Computed values

tetragonal Ga7AlP8 [P-4m2, No. 115], -2.4% biaxial strain in the (001) plane | HSE06@PBE | theoretical min. direct gap: 2.327 eV